Calculated properties

At the PW91 level, Mg substituting for Ti (site 3 of 3) in Ti6GaAlC2 (P4/mmm) (4.17% Mg) shows an electronic density of states near the Fermi level (within about 0.4 eV) of 0.646 states/eV per atom.